First-principles data

hybrid DFT (HSE06) predicts that NiSe2 (No. 194) (remark: doubtful: it includes the strain energy of another functional's geometry) has a relative energy (pyrite phase = 0) of 71.76 meV/atom. hybrid DFT (HSE06) predicts that SnTe2 (No. 205) (relaxed from the Pbca structure) (remark: doubtful: it includes the strain energy of another functional's geometry) has a relative energy (pyrite phase = 0) of 0.010 meV/atom.